Relaxed structures from a DFT study of these cases:
- the reaction Si* + HCOOH(g) → Si(HCOO)* + H* (on O) at a top Si atom (originally bonded to 4 O) on amorphous SiO2 with 1.4 free OH per nm²
- a top Si atom (originally bonded to 4 O) carrying 1 HCOO (the surface has 1 H on its O atoms) on amorphous SiO2 with 1.4 free OH per nm²

They can include metastable forms and reference structures, such as a clean host or a free molecule. Learned potentials proposed many of the starting structures, and made any amorphous part.

A slab (CH10O60Si29), relaxed in r2SCAN+rVV10 with the first 34 atoms held:
100
Lattice="12.0481 0 0 -0.1842 12.0409 0 0 0 30" pbc="T T F"
H 6.495 8.504 6
H 1.397 2.37 6.221
H 5.891 4.253 6.189
H 11.44 11.547 6.235
O 0.269 11.591 6.618
O 0.771 2.226 6.933
O 8.161 3.645 7.092
H 10.633 4.226 7.212
Si 6.606 3.958 7.436
Si 6.571 8.685 7.449
Si 0.771 0.764 7.654
O 7.192 10.182 7.744
H 2.94 4.14 7.884
Si 9.444 3.98 8.027
O 5.941 2.668 8.148
O 7.549 7.546 8.092
O 5.076 8.57 8.086
O 2.237 0.405 8.21
O 6.488 5.182 8.481
O 9.145 0.083 8.704
O 11.695 0.874 8.784
O 9.067 5.368 8.81
O 3.884 10.753 8.875
O 9.703 2.679 8.951
Si 7.654 6.183 8.968
Si 7.948 10.878 9.001
Si 3.326 0.06 9.346
Si 10.2 1.178 9.301
Si 4.285 9.267 9.312
O 8.806 9.659 9.647
O 2.968 8.441 9.835
O 6.863 11.426 10.101
O 5.329 9.28 10.562
O 2.308 11.819 10.685
Si 2.951 4.3 9.368
O 4.47 1.152 9.648
Si 5.326 2.514 9.627
O 2.97 5.888 9.586
O 4.324 3.714 9.995
O 1.727 3.639 10.226
O 7.337 6.42 10.534
O 6.581 2.623 10.631
Si 2.838 7.068 10.652
O 10.487 1.109 10.874
Si 9.114 9.478 11.293
O 1.413 6.932 11.415
O 9.131 3.25 11.544
Si 7.716 2.484 11.742
O 4.091 7.124 11.689
Si 7.093 11.6 11.675
O 8.14 0.915 11.837
Si 1.328 3.362 11.787
O 8.971 7.94 11.799
O 10.535 10.07 11.821
Si 10.435 2.331 11.931
O 11.766 3.231 11.895
Si 5.04 8.432 11.941
Si 7.657 6.987 12.014
O 7.969 10.316 12.082
Si 2.031 0.301 12.164
O 2.002 1.943 12.239
O 6.433 7.916 12.533
O 0.371 11.781 12.554
O 5.81 11.888 12.626
O 1.752 4.68 12.698
Si 1.14 6.214 12.845
O 4.275 9.438 12.916
O 7.788 5.796 13.098
Si 11.328 10.704 13.109
O 7.152 2.884 13.169
O 11.626 6.038 13.249
O 2.929 11.765 13.229
O 10.217 1.627 13.349
O 0.122 9.5 13.823
O 1.728 7.282 13.948
Si 3.687 10.518 13.946
Si 9.32 0.569 14.232
O 10.25 11.375 14.179
Si 6.283 0.012 14.256
O 7.716 11.713 14.304
O 9.644 4.857 14.589
Si 1.308 8.729 14.629
Si 7.34 2.568 14.75
Si 8.088 5.355 14.651
Si 10.991 5.711 14.707
O 2.593 9.698 14.812
O 4.931 11.09 14.854
O 6.133 1.474 14.977
O 8.716 1.793 15.211
O 7.262 4.088 15.302
O 0.035 4.689 15.46
O 7.834 6.598 15.642
O 10.609 7.012 15.573
H 8.621 7.125 15.833
H 11.299 7.667 15.83
O 0.708 8.414 16.108
C 0.926 4.853 16.429
H 1.053 7.608 16.543
H 1.347 3.89 16.74
O 1.262 5.9 16.924

A slab (CH10O60Si29), relaxed in r2SCAN+rVV10 with the first 34 atoms held:
100
Lattice="12.0481 0 0 -0.1842 12.0409 0 0 0 30" pbc="T T F"
H 6.495 8.504 6
H 1.397 2.37 6.221
H 5.891 4.253 6.189
H 11.44 11.547 6.235
O 0.269 11.591 6.618
O 0.771 2.226 6.933
O 8.161 3.645 7.092
H 10.633 4.226 7.212
Si 6.606 3.958 7.436
Si 6.571 8.685 7.449
Si 0.771 0.764 7.654
O 7.192 10.182 7.744
H 2.94 4.14 7.884
Si 9.444 3.98 8.027
O 5.941 2.668 8.148
O 7.549 7.546 8.092
O 5.076 8.57 8.086
O 2.237 0.405 8.21
O 6.488 5.182 8.481
O 9.145 0.083 8.704
O 11.695 0.874 8.784
O 9.067 5.368 8.81
O 3.884 10.753 8.875
O 9.703 2.679 8.951
Si 7.654 6.183 8.968
Si 7.948 10.878 9.001
Si 3.326 0.06 9.346
Si 10.2 1.178 9.301
Si 4.285 9.267 9.312
O 8.806 9.659 9.647
O 2.968 8.441 9.835
O 6.863 11.426 10.101
O 5.329 9.28 10.562
O 2.308 11.819 10.685
Si 2.957 4.303 9.37
O 4.47 1.153 9.648
Si 5.327 2.512 9.626
O 2.975 5.892 9.586
O 4.333 3.717 9.996
O 1.738 3.644 10.235
O 7.326 6.41 10.534
O 6.588 2.602 10.628
Si 2.833 7.068 10.658
O 10.461 1.088 10.875
Si 9.127 9.474 11.283
O 1.413 6.922 11.422
O 9.131 3.236 11.557
O 4.094 7.122 11.687
Si 7.093 11.587 11.677
Si 7.71 2.483 11.753
Si 1.327 3.362 11.792
O 8.968 7.934 11.767
O 10.555 10.052 11.803
O 8.123 0.911 11.889
Si 10.437 2.313 11.932
O 11.766 3.205 11.867
Si 5.036 8.432 11.941
Si 7.653 6.995 12.004
O 7.991 10.318 12.082
Si 2.035 0.306 12.165
O 2.015 1.947 12.243
O 6.437 7.928 12.532
O 0.362 11.802 12.532
O 5.809 11.851 12.631
O 1.71 4.679 12.716
Si 1.105 6.217 12.859
O 4.268 9.432 12.917
O 7.786 5.812 13.101
Si 11.341 10.706 13.085
O 7.134 2.919 13.167
O 11.577 6.062 13.22
O 2.916 11.748 13.237
O 10.235 1.607 13.351
O 0.15 9.53 13.815
O 1.703 7.292 13.946
Si 3.677 10.504 13.956
O 10.235 11.347 14.147
Si 9.313 0.548 14.212
O 7.713 11.675 14.33
Si 6.097 12.024 14.26
Si 10.8 6.146 14.647
O 10.045 7.637 14.58
Si 7.332 2.553 14.737
Si 7.998 5.383 14.664
Si 1.302 8.729 14.652
O 9.593 5.084 14.751
O 2.604 9.676 14.834
O 4.927 11.071 14.863
O 6.129 1.457 14.956
H 8.713 9.047 15.107
O 8.707 1.78 15.178
O 7.266 4.063 15.327
C 9.633 8.558 15.445
O 7.502 6.641 15.564
O 11.746 5.904 15.915
O 0.762 8.367 16.134
H 0.289 6.638 16.166
H 7.106 6.435 16.413
H 11.901 8.648 16.386
O 10.212 8.87 16.458

A slab (CH10O60Si29), relaxed in r2SCAN+rVV10 with the first 34 atoms held:
100
Lattice="12.0481 0 0 -0.1842 12.0409 0 0 0 30" pbc="T T F"
H 6.495 8.504 6
H 1.397 2.37 6.221
H 5.891 4.253 6.189
H 11.44 11.547 6.235
O 0.269 11.591 6.618
O 0.771 2.226 6.933
O 8.161 3.645 7.092
H 10.633 4.226 7.212
Si 6.606 3.958 7.436
Si 6.571 8.685 7.449
Si 0.771 0.764 7.654
O 7.192 10.182 7.744
H 2.94 4.14 7.884
Si 9.444 3.98 8.027
O 5.941 2.668 8.148
O 7.549 7.546 8.092
O 5.076 8.57 8.086
O 2.237 0.405 8.21
O 6.488 5.182 8.481
O 9.145 0.083 8.704
O 11.695 0.874 8.784
O 9.067 5.368 8.81
O 3.884 10.753 8.875
O 9.703 2.679 8.951
Si 7.654 6.183 8.968
Si 7.948 10.878 9.001
Si 3.326 0.06 9.346
Si 10.2 1.178 9.301
Si 4.285 9.267 9.312
O 8.806 9.659 9.647
O 2.968 8.441 9.835
O 6.863 11.426 10.101
O 5.329 9.28 10.562
O 2.308 11.819 10.685
Si 2.942 4.293 9.366
O 4.472 1.152 9.647
Si 5.324 2.516 9.628
O 2.949 5.881 9.593
O 4.319 3.715 9.994
O 1.717 3.614 10.208
O 7.34 6.419 10.536
O 6.578 2.63 10.636
Si 2.831 7.069 10.651
O 10.492 1.111 10.874
Si 9.114 9.479 11.292
O 1.407 6.958 11.42
O 9.137 3.25 11.537
Si 7.721 2.487 11.74
O 4.089 7.122 11.685
Si 7.092 11.601 11.674
O 8.138 0.916 11.833
Si 1.341 3.356 11.781
O 8.971 7.941 11.8
O 10.535 10.072 11.813
Si 10.441 2.332 11.93
O 11.776 3.229 11.915
Si 5.037 8.43 11.94
Si 7.656 6.991 12.015
O 7.969 10.318 12.082
Si 2.033 0.301 12.167
O 2.013 1.938 12.228
O 6.43 7.916 12.533
O 0.373 11.775 12.55
O 1.798 4.691 12.643
O 5.81 11.888 12.627
Si 1.165 6.208 12.84
O 4.271 9.427 12.925
O 7.78 5.801 13.104
Si 11.329 10.702 13.1
O 7.171 2.887 13.174
O 2.928 11.751 13.227
O 11.665 6.001 13.278
O 10.207 1.63 13.35
O 0.119 9.48 13.8
O 1.738 7.288 13.944
Si 3.689 10.517 13.95
Si 9.321 0.56 14.231
O 10.248 11.367 14.169
Si 6.283 0.015 14.256
O 7.715 11.713 14.303
O 9.661 4.717 14.487
Si 8.153 5.325 14.623
Si 1.312 8.731 14.606
Si 11.109 5.379 14.671
Si 7.348 2.57 14.754
O 2.596 9.694 14.831
O 4.934 11.089 14.857
O 6.14 1.477 14.979
O 0.125 4.182 15.076
O 8.722 1.784 15.223
O 7.287 4.095 15.308
O 0.639 2.069 15.582
C 11.881 2.948 15.555
O 8.075 6.595 15.611
O 10.945 6.477 15.842
H 10.842 2.855 15.903
H 8.921 6.861 15.994
H 11.625 7.155 16.036
O 0.712 8.414 16.102
H 1.324 8.485 16.837
